DFT results

amorphous oxide with a metal composition of In:Ga:Zn = 1:2:1, Ga atom (bonded to 5 O; 3.88 Å from the defect) at an O vacancy (charge 0; the missing O was bonded to 1 In and 2 Zn; nearest metals Zn at 1.6 Å, In at 1.6 Å, Zn at 1.9 Å, Ga at 3.4 Å and Ga at 3.6 Å) / r2SCAN meta-GGA (remark: not checked against measurements; a learned potential made the glass; with the core hole its sign may differ) / initial-state Ga 1s core-level binding energy shift relative to the Ga average in the defect-free film: -0.13 eV / defect-induced initial-state shift in the Ga 1s binding energy of the same atom: -0.05 eV
lone Zn adatom on a coherently strained 2 ML Zn overlayer on Cu(100) / r2SCAN+rVV10 (remark: the adatom is metastable, as it's lower once it enters or rearranges the surface; the adatom is partly embedded, or the surface buckles under it; the added element's arrangement is assumed) / minimum adatom–Zn distance in the ground-state adsorption geometry: 2.46 Å / perpendicular height over the clean surface's highest atom, in the most favorable site: 1.35 Å / Bader charge q in the most favorable site: 0.02 e / adatom spin moment magnitude (Hirshfeld) at the preferred adsorption site: 0.00 μ_B
SiMe4 adsorbed on bare Pt(111), molecular adsorption, coverage 0.94 nm⁻² / rev-vdW-DF2 (remark: the same calculation in r2SCAN+rVV10 missed its lab check) / adsorption energy (negative if bound): -0.53 eV
rutile GeO2, complex of As on the Ge site and Sb on the Ge site, energetically preferred configuration in each charge state / r2SCAN meta-GGA (remark: the pair may not be bound; its two charges lie on unlike sites or axes; not checked against measurements) / transition level (0/2+) above Ev: 2.28 eV / rate of change with pressure of ET − EV for the (+2/0) level: 33 meV/GPa / pressure coefficient of EC − ε(+2/0): 18 meV/GPa
SiF3I on Si-terminated Mo5Si3(110) / r2SCAN+rVV10//rev-vdW-DF2 (remark: the same calculation in rev-vdW-DF2 missed its lab check on binding energies) / free energy of adsorption with harmonic vibrational contributions at 200 °C and 10 Pa: 0.80 eV / free energy of adsorption with harmonic vibrational contributions at 300 °C and 10 Pa: 1.04 eV / free energy of adsorption with harmonic vibrational contributions at 400 °C and 10 Pa: 1.27 eV
amorphous oxide of In and Ga in the atomic ratio 1:2, Ga atom (neighbours O at 1.81, 1.84, 1.86 and 1.90 Å; nearest metal In at 2.93 Å; 1.99 Å from the defect) at an O vacancy (charge +2; the missing O was bonded to 1 In and 2 Ga; nearest metals Ga at 1.7 Å, Ga at 2.0 Å, In at 2.5 Å, Ga at 3.0 Å and Ga at 3.0 Å) / HSE06 ΔSCF on r2SCAN geometries (remark: not checked against measurements; a learned potential made the glass; without the cell's charged background, about 0.2 eV higher per unit of positive charge) / Ga 2p core-level shift (CLS) from the mean Ga binding energy in the pristine film: 0.16 eV
pristine (10-10) facet of β-phase Si3N4, surface N atom (bonded to 3 Si; 2.0 Å below the adsorbate-free surface's top heavy atom; N-Si 1.74 to 1.77 Å; one of 2 alike) beside reacted SiH4 (split into SiH3 (on N) and H (on Si)), surface concentration Γ = 0.76 nm⁻² / HSE06 ΔSCF on r2SCAN+rVV10 geometries (remark: its lab check passed, but had no case like this; other products may be lower) / N 1s binding energy (referenced to the vacuum level of the adsorbate-free surface, calibrated to one measured line): 403.32 eV / ΔEB(N 1s) relative to the substrate line: -0.26 eV
the reaction Al(C2H5)(EtCp)* → Al(C2H5)* + (EtCp)* on Al-terminated NiAl(100) / r2SCAN+rVV10//rev-vdW-DF2 (remark: the same calculation in rev-vdW-DF2 missed its lab check; an adsorbate's ring lies on the surface, and has nearly left its metal; no saddle, as the path falls straight to the products; the top lies below the separated reactants or products) / energy barrier of the proposed pathway from the adsorbed reactant: -0.07 eV
monoclinic HfO2, complex of Zr on the Hf site and interstitial O, charge -1, spin 1/2, about C1 symmetry, nucleus: Zr with 8 O at 2.06 to 2.38 Å, part of the defect, 2.35 Å from the atom with the most spin / HSE06 hybrid DFT (remark: this charge is never the stable one; the isotropic part is numerically unsure by about 3 MHz; the isotropic part lacks core polarization) / ⁹¹Zr principal hyperfine coupling constant of smallest magnitude: 3.29 MHz / ⁹¹Zr hyperfine interaction tensor eigenvalue of second-largest magnitude: 4.42 MHz / ⁹¹Zr hyperfine interaction tensor eigenvalue of greatest magnitude: 4.76 MHz
Ta substituting for Ru at the Σ3 (111)[1-10] symmetric tilt grain boundary in CsCl-type RuAl, 1.62 solute atoms per nm² / PBEsol + Landauer transport (remark: the same calculation in r2SCAN missed its lab check on pure metals' clean boundaries; may not be converged) / solute-induced increase in specific grain boundary resistance: 0.15 fΩ m² / specific resistance: 1.65 fΩ m² / electron reflection coefficient R (mean): 69.5 % / area-normalised Landauer conductance, G/A: 0.4218 ×10¹⁵ S/m²
4H-SiC (P63mc) with S on 6.25% of the Si sites (3.0×10²¹ cm⁻³), periodic array of neutral dopants, site beside 4 C (quasi-cubic), at the undoped r2SCAN lattice, lowest competing form, moved to the site beside 4 C (hexagonal), site symmetry m / r2SCAN meta-GGA (remark: not checked against measurements) / energy relative to the preferred form with site symmetry m: 0.37 eV / mean nearest-neighbour distance of sulfur: 2.002 Å / shortest nearest-neighbour bond length at the sulfur atom: 1.791 Å / longest S nearest-neighbor bond length: 2.590 Å / magnitude of the S off-centring from the lattice site: 0.60 Å
the reaction Mo((CH3)3CN)2(N(CH3)2)2* → Mo((CH3)3CN)2(N(CH3)2)* + N(CH3)2* on Mo(321) precovered with 5.4 Al per nm², 1.67 nm² cell / harmonic transition-state theory on r2SCAN+rVV10//rev-vdW-DF2 (remark: the same calculation in rev-vdW-DF2 missed its lab check on clean surfaces' barriers; may be too fast, as any rise to the separated fragments isn't counted) / log10 kf(200 °C) in s⁻¹: 12.5 / log10 kf(300 °C) in s⁻¹: 12.7 / log10 kf(400 °C) in s⁻¹: 12.8 / reactive sticking coefficient at 300 °C (log10): 0.0